Task: estimate the result of a mean-field microkinetic model on r2SCAN+rVV10//rev-vdW-DF2 (worse than guessing on published processes) for thermal ALD of Ir on Ir(100) using IrF₆ and NH₃ (doses: 10 Pa for 2 s then 100 Pa for 10 s, with 5 s purges) (remark: this model missed its lab check; no growth of Ir; that may be false, as this functional puts deposition too far uphill).
Answer: net Ir atom uptake per ALD cycle at 100 °C 0.00 atoms/nm², net Ir atom uptake per ALD cycle at 200 °C -0.0060 atoms/nm², net Ir atom uptake per ALD cycle at 300 °C 0.00 atoms/nm² and net Ir atom uptake per ALD cycle at 400 °C -0.032 atoms/nm²